Simulation summary

crystal  symmetry  functional  remark  result
gold(II) sulfate  P-1  r²SCAN+rVV10  -  elastic constant C45 -5.9 GPa; elastic constant C46 4.4 GPa; elastic constant C56 8.5 GPa
La-Zr-Ir-Al compound LaZrIr2Al  I-4m2  r2SCAN  -  elastic constant C11 152 GPa; elastic constant C12 129 GPa; elastic constant C13 116 GPa; elastic constant C33 192 GPa; elastic constant C44 1.9 GPa; elastic constant C66 42.9 GPa
C12H12CoN4O4  C2/c  r²SCAN+rVV10  -  elastic constant C44 3.3 GPa; elastic constant C55 6.2 GPa; elastic constant C66 3.2 GPa; elastic constant C15 2.7 GPa; elastic constant C25 1.6 GPa; elastic constant C35 1.0 GPa
V-Ni-Pt compound V5Ni4Pt  P4/mmm  r2SCAN  -  elastic constant C11 372 GPa; elastic constant C12 71.4 GPa; elastic constant C13 157 GPa; elastic constant C33 348 GPa; elastic constant C44 137 GPa; elastic constant C66 37.3 GPa
SrTiP2O8  C2/m  r2SCAN  -  elastic constant C11 111 GPa; elastic constant C12 58.8 GPa; elastic constant C13 28.7 GPa; elastic constant C22 237 GPa; elastic constant C23 58.3 GPa; elastic constant C33 124 GPa
CaFe2Al2B (calcium iron aluminum boride)  P4/mmm  r2SCAN  -  elastic constant C11 234 GPa; elastic constant C12 14.8 GPa; elastic constant C13 35.7 GPa; elastic constant C33 172 GPa; elastic constant C44 71.8 GPa; elastic constant C66 50.0 GPa
C10H10Cl2N2  P-1  r²SCAN+rVV10  -  elastic constant C24 -1.9 GPa; elastic constant C25 -1.0 GPa; elastic constant C26 -1.3 GPa; elastic constant C34 -1.4 GPa; elastic constant C35 0.6 GPa; elastic constant C36 1.3 GPa
Na5H7Se4O18  P-1  r2SCAN  -  elastic constant C45 3.3 GPa; elastic constant C46 1.9 GPa; elastic constant C56 -2.4 GPa
AgCr(SO4)2  C2/m  r²SCAN+U  -  elastic constant C46 -11.9 GPa
CuSi64  R-3m  r2SCAN  -  elastic constant C11 183 GPa; elastic constant C12 58.1 GPa; elastic constant C13 49.9 GPa; elastic constant C33 191 GPa; elastic constant C44 51.8 GPa; elastic constant C14 -12.4 GPa
CaSnS2O8  P-3m1  r2SCAN  -  elastic constant C11 96.9 GPa; elastic constant C12 51.8 GPa; elastic constant C13 47.0 GPa; elastic constant C33 102 GPa; elastic constant C44 21.3 GPa; elastic constant C14 15.7 GPa
Al2SiO  I-42d  r2SCAN  elastically unstable  elastic constant C11 76.6 GPa; elastic constant C12 132 GPa; elastic constant C13 78.1 GPa; elastic constant C33 178 GPa; elastic constant C44 37.0 GPa; elastic constant C66 55.6 GPa
La-Ag-In compound LaAgIn3  I4mm  r2SCAN  -  elastic constant C11 94.5 GPa; elastic constant C12 44.9 GPa; elastic constant C13 52.4 GPa; elastic constant C33 104 GPa; elastic constant C44 32.7 GPa; elastic constant C66 35.9 GPa
Sc2Zn3Al3  Amm2  r2SCAN  -  elastic constant C11 141 GPa; elastic constant C12 62.3 GPa; elastic constant C13 58.0 GPa; elastic constant C22 153 GPa; elastic constant C23 54.8 GPa; elastic constant C33 150 GPa
barium titanium trisulfide  Cc  r2SCAN  -  elastic constant C44 8.8 GPa; elastic constant C55 11.3 GPa; elastic constant C66 25.1 GPa; elastic constant C15 7.1 GPa; elastic constant C25 5.2 GPa; elastic constant C35 11.4 GPa
Ta-Nb-Ni compound TaNbNi  Fmmm  r2SCAN  -  elastic constant C11 364 GPa; elastic constant C12 148 GPa; elastic constant C13 136 GPa; elastic constant C22 316 GPa; elastic constant C23 195 GPa; elastic constant C33 319 GPa
Sb3O4F  Cc  r²SCAN+rVV10  elastically unstable  elastic constant C11 40.5 GPa; elastic constant C12 13.4 GPa; elastic constant C13 11.9 GPa; elastic constant C22 44.0 GPa; elastic constant C23 22.5 GPa; elastic constant C33 76.6 GPa
AgCuF4 (silver copper fluoride)  I4/mcm  r2SCAN  -  elastic constant C11 83.2 GPa; elastic constant C12 44.0 GPa; elastic constant C13 56.5 GPa; elastic constant C33 118 GPa; elastic constant C44 13.6 GPa; elastic constant C66 26.4 GPa
ZnBa2PN  P2_1/m  r²SCAN+rVV10  -  elastic constant C46 0.2 GPa
Na4BiInO6 (sodium bismuth indium oxide)  C2  r2SCAN  -  elastic constant C44 39.8 GPa; elastic constant C55 42.6 GPa; elastic constant C66 61.6 GPa; elastic constant C15 6.0 GPa; elastic constant C25 -1.0 GPa; elastic constant C35 2.4 GPa
Y-Sc-Zn-Ga compound YScZnGa  F-43m  r2SCAN  -  elastic constant C11 112 GPa; elastic constant C12 58.5 GPa; elastic constant C44 68.6 GPa
Sr-Rh-Pt-Ga compound Sr2Rh3PtGa4  P-4m2  r2SCAN  -  elastic constant C11 155 GPa; elastic constant C12 70.5 GPa; elastic constant C13 93.3 GPa; elastic constant C33 148 GPa; elastic constant C44 37.2 GPa; elastic constant C66 35.7 GPa
Nb6MoIn  Pm-3  r2SCAN  -  elastic constant C11 302 GPa; elastic constant C12 121 GPa; elastic constant C44 54.2 GPa
Sr2MnNi3Ge4 (strontium manganese nickel germanide)  P-4m2  r2SCAN  -  elastic constant C11 152 GPa; elastic constant C12 36.1 GPa; elastic constant C13 67.7 GPa; elastic constant C33 124 GPa; elastic constant C44 59.6 GPa; elastic constant C66 33.1 GPa